Computed values

Formula & System & Theory & Remark & Segregation energy relative to a substitutional site in bulk CoSi$_2$ (negative = favorable segregation) [eV] \\
\hline
copper substituted for silicon at the Σ11 (113)[1-10] symmetrical tilt grain boundary in fluorite-structured CoSi$_2$ & Si-site substitution, d = 1.4 Å from the GB plane, GB area per solute 0.94 nm² & DFT (r2SCAN) & not checked against measurements & -0.94 \\